Simulation summary

Compound, Symmetry, Theory, Result
YbReSi2O7, C2, DFT-r2SCAN, d_NN(Si–O) 1.62 Å; d_NN(Re–O) 2.02 Å; d_NN(Yb–O) 2.23 Å
LiSrSb, Pnma, r²SCAN + SOC, valence-band Δ_SO 0.62 eV; spin splitting of the valence band 0.00 meV; valence-band linear Rashba/Dresselhaus spin-splitting coefficient 0.00 eV Å; CB spin splitting 0.00 meV; coefficient α of the linear-in-k spin splitting in the conduction band 0.00 eV Å
Hf2TiCu4Si4, Immm, DFT-r2SCAN, occupation n_3p per Si atom 3.3; centre of gravity of the occupied Si 3p states with respect to the Fermi energy -4.18 eV
Ag2Cu3F10, C2/m, DFT-r2SCAN, saturation magnetisation μ_0M_s 0.13 T; spin polarization ratio at the Fermi level -11 %
C14H18O3, P2_1, r²SCAN+rVV10, hole eff. mass (9° from c) 8.9 m_e; hole effective mass along the b axis 12 m_e; valence-band hole effective mass at an angle of 9° to the reciprocal axis a* 26 m_e
YW2Si2C, P4/mmm, DFT-r2SCAN, plasma frequency ω_p 4.27 eV; RMS Fermi velocity 5.41 ×10⁵ m/s; ρ·λ 15.1 ×10⁻¹⁶ Ω m²; lowest Drude plasma frequency 3.76 eV; ħω_p (max) 4.50 eV; ρ × λ (best axis) 13.9 ×10⁻¹⁶ Ω m²
Ca2Mn2Si2C, C2/m, DFT-r2SCAN, largest local spin moment inside an integration sphere 2.41 Bohr magnetons
Mn3O4F2, P-1, r²SCAN+U, total magnetic moment per atom 1.2 μB/atom
Hg2ReO5(OH), Cm, r²SCAN+rVV10, occupation n_1s per H atom 0.3; occupied H 1s band center relative to the valence band maximum -6.18 eV
ScFeC2, P4/nmm, DFT-r2SCAN, worst-axis resistivity scaling figure of merit ρ_0 × λ 62.6 ×10⁻¹⁶ Ω m²
Ca3Cu3Zn, C2/m, DFT-r2SCAN, reflectance at 450 nm 59 %; reflectance at 550 nm 68 %; reflectance at 633 nm 69 %; reflectance at 650 nm 70 %
CrOSe, C2/m, DFT-HSE06, calculated minimum vertical gap between the valence and conduction bands 2.09 eV
La6Co13In, I4/mcm, DFT-r2SCAN, DOS(E_F) 0.68 per eV per atom
Th4NpS10, I4/m, DFT-HSE06, calculated energy band gap 2.4 eV
BaPtGa3, I4mm, DFT-r2SCAN, worst-axis resistivity scaling figure of merit ρ_0 × λ 22.4 ×10⁻¹⁶ Ω m²
HfTiInC, P-6m2, DFT-r2SCAN, V/N 16 Å³/atom
Ca3Mg4Cu2, C2/m, DFT-r2SCAN, formation enthalpy 0.0 eV per atom
SrPd2SiP, I4mm, DFT-r2SCAN, V_zz at the Sr nucleus -0.54 ×10²¹ V/m²; η_Q(Sr) 0.00; Sr quadrupolar coupling magnitude 3.97 MHz; highest Sr NQR frequency 0.661 MHz; V_zz at the Si nucleus 1.01 ×10²¹ V/m²; η_Q(Si) 0.00
Hg3Sb2Br2, P-1, DFT-HSE06, calculated minimum vertical gap between the valence and conduction bands 1.25 eV; calculated band gap including spin-orbit coupling 0.42 eV; calculated smallest direct gap including spin–orbit coupling (SOC) 1.24 eV
LaZrSb3, Pbcm, r²SCAN+rVV10, worst-axis resistivity scaling figure of merit ρ_0 × λ 131 ×10⁻¹⁶ Ω m²
Ca3Ag3In, C2/m, DFT-r2SCAN, V_zz at the In nucleus -8.50 ×10²¹ V/m²; η_Q(In) 0.99; In quadrupolar coupling magnitude 159 MHz; highest In NQR frequency 24.2 MHz
RbTlPaBr6, P-31c, DFT-HSE06, calculated minimum vertical gap between the valence and conduction bands 3.28 eV
HfCoIrIn, F-43m, DFT-r2SCAN, total magnetic moment per atom 0.0 μB/atom
PuCm2O6, P-3m1, r²SCAN+U, imaginary part of the interband dielectric function at 0.5 eV 1.7; imaginary part of the interband dielectric function at 0.75 eV 2.9; imaginary part of the interband dielectric function at 1 eV 1.9; imaginary part of the interband dielectric function at 1.25 eV 2.8; imaginary part of the interband dielectric function at 1.5 eV 6.2; imaginary part of the interband dielectric function at 2 eV 4.5